DFT results

1. β-Zn2V2O7 (110) surface, d_slab = 15.1 Å: PBEsol EA 5.26 eV
2. 4H-ZnS (P63mc), (11-20) surface, 5.8 Å film: PBE surface formation energy 0.43 J/m^2